First-principles data

At the DFT-HSE06 level, a neutral Fe-on-Ga antisite in ScFe4Ga4Al4 (I4/mmm) (26-atom cell) shows a N(E) within ~0.4 eV of EF of 0.298 states/eV per atom, a spin polarization near the Fermi level of -23.07 %, a net spin magnetization integrated over the cell of 21.72 Bohr magnetons and a maximum spin magnetic moment on a single atom of 3.134 Bohr magnetons.